{"compound": "Sc6Hf2C7", "space_group": "Fm-3m", "method": "r²SCAN", "density ρ [g/cm^3]": 5.76, "formation energy with respect to competing phases [meV atom⁻¹]": 106, "cohesive energy of the solid [eV/atom]": 6.66, "density of states at the Fermi energy [per eV per atom]": 0.29}